Simulation summary

Compound  Symmetry  Method  Result
MgCu$_5$Ga$_7$  Imm2, #44  r2SCAN meta-GGA  real relative permittivity (n² − k²) at 633 nm -25; imaginary part of the dielectric constant at a wavelength of 633 nm 32
C$_{16}$H$_{18}$Cl$_2$N$_2$Pd  P$\bar{1}$, #2  r²SCAN+rVV10  atomic volume 10.0 Å³ per atom
Bi$_3$Se$_2$S$_2$  C2/m, #12  r²SCAN+rVV10  unscreened free-carrier plasma energy ħω_p 3.13 eV; lowest of the three principal unscreened plasma energies 1.46 eV; lowest-energy plasmon 16.85 eV; absorptance averaged over the solar spectrum in the opaque limit 57 %; luminous transmittance T$_{lum}$ for a 10 nm thin film 30 %; spectral width of the indefinite-permittivity range 0.55 eV
ScZr4Ni5Sn5  R3m  r2SCAN meta-GGA  unscreened free-carrier plasma energy ħω_p 1.38 eV; lowest of the three principal unscreened plasma energies 0.88 eV; lowest-energy plasmon 15.25 eV; absorptance averaged over the solar spectrum in the opaque limit 55 %; luminous transmittance T$_{lum}$ for a 10 nm thin film 25 %; spectral width of the indefinite-permittivity range 0.00 eV
Bi$_2$SbAs  R$\bar{3}$m, #166  r²SCAN+rVV10  mean Bader effective charge Q$_B$ of Bi 0.50 e; mean Bader effective charge Q$_B$ of Sb -0.37 e; mean Bader effective charge Q$_B$ of As -0.63 e
CoV$_2$O$_6$  P2$_1$/c, #14  r²SCAN+U  size of the V NMR quadrupolar coupling C$_Q$ 5.00 MHz; highest nuclear quadrupole resonance frequency of vanadium 1.03 MHz
Zr$_6$RhAu  Pm$\bar{3}$, #200  r2SCAN meta-GGA  zirconium 4d density of states at the Fermi energy per eV per zirconium atom 1.34; rhodium 4d density of states at the Fermi energy per eV per rhodium atom 0.52; gold 5d density of states at the Fermi energy per eV per gold atom 0.12
C$_7$H$_7$ClN$_2$S  P$\bar{1}$, #2  r²SCAN+rVV10 shifted to the HSE06 gap  photon energy at which the direct absorption coefficient reaches 1 μm⁻¹ 4.43 eV; calculated optical absorption onset relative to E$_g$ 0.03 eV; photon energy at which the direct absorption coefficient reaches 10 μm⁻¹ 4.48 eV; α at 589 nm (direct transitions only) 0.00 per μm; η$_{max}$ of an ideal 0.5 μm thick solar cell (direct transitions only) 0.0 %
Sn$_5$Sb  P6/mmm, #191  r2SCAN meta-GGA  formation energy per atom 0.14 eV per atom
HfZr$_3$  P6$_3$/mmc, #194  r2SCAN meta-GGA  number of interstitial electrons per formula unit 0.03
La$_4$Cu$_3$MoO$_{12}$  P2$_1$/m, #11  r²SCAN+U  Mo 4d orbital occupancy per atom 3.3; molybdenum 4d band centre (filled states only, valence band top at zero) -4.75 eV; O 2p orbital occupancy per atom 4.8; oxygen 2p band centre (filled states only, valence band top at zero) -2.25 eV
Ba$_2$Cu$_2$P$_2$Te$_2$O$_{13}$  C2/c, #15  r2SCAN meta-GGA  bulk/shear modulus ratio 2.35; longitudinal sound velocity v$_L$ 4.38 km/s; transverse sound velocity 2.28 km/s; average acoustic velocity 2.55 km/s; θ$_D$ 315 K; κ$_{ph}$,min 0.86 W/(m K)
Ta$_3$W$_4$Mo$_2$  P$\bar{3}$m1, #164  r2SCAN meta-GGA  atomic volume 16.4 Å³ per atom
Cs$_2$Ag$_2$HfS$_4$  C222, #21  r²SCAN with spin–orbit coupling  valence-band spin splitting 10 meV; CB spin splitting 0.00 meV; k-linear conduction-band spin-splitting coefficient 0.11 eV Å
CoSn(SO4)2  P-1  r²SCAN+U  S 3p orbital occupancy per atom 1.2; sulfur 3p band centre (filled states only, valence band top at zero) -7.02 eV; O 2p orbital occupancy per atom 4.9; oxygen 2p band centre (filled states only, valence band top at zero) -3.82 eV
Ca$_3$Cu$_4$Ga$_4$  I$\bar{4}$3m, #217  r2SCAN meta-GGA  size of the Cu NMR quadrupolar coupling C$_Q$ 7.73 MHz; highest nuclear quadrupole resonance frequency of copper 3.87 MHz; electric field gradient (EFG) V$_{zz}$ at gallium nuclei -9.61 ×10²¹ V/m²; η of the EFG at Ga 0.00; size of the Ga NMR quadrupolar coupling C$_Q$ 39.7 MHz; highest nuclear quadrupole resonance frequency of gallium 19.9 MHz
Ti$_3$CTe  Cmcm, #63  r2SCAN meta-GGA  C$_{abs}$/V of a small sphere in water (400–700 nm) 17 μm²/μm³; C$_{abs}$/V of a small sphere in water (700–1350 nm) 5.8 μm²/μm³
C$_6$H$_3$KN$_2$O$_4$  Cc, #9  r²SCAN+rVV10  C$_{44}$ 7.8 GPa; C$_{55}$ 61.5 GPa; C$_{66}$ 5.3 GPa; C$_{15}$ 41.8 GPa; C$_{25}$ 2.2 GPa; C$_{35}$ 60.6 GPa
C$_{10}$H$_{18}$N$_4$O$_4$S$_3$  P$\bar{1}$, #2  r²SCAN+rVV10  atomic volume 9.9 Å³ per atom
LiSr$_2$YTe$_4$  P2/m, #10  r²SCAN+rVV10  average electron effective mass 0.40 m₀
Rb$_2$(SH)Br  P2$_1$/m, #11  r²SCAN+rVV10  formation energy per atom -1.34 eV per atom
W$_2$Rh$_9$Ga  P4/mmm, #123  r2SCAN meta-GGA  bulk modulus B$_0$ 276 GPa
CsPuP2S7  P21/c  r²SCAN+rVV10  C$_{46}$ 1.7 GPa
VAs  Cmcm, #63  r2SCAN meta-GGA  product of resistivity and electron mean free path along the least favourable axis 47.9 ×10⁻¹⁶ Ω m²